{"compound": "tetragonal Be4 P2 S1", "space_group": "I-4m2", "method": "hybrid DFT (HSE06)", "computed band gap [eV]": 1.7}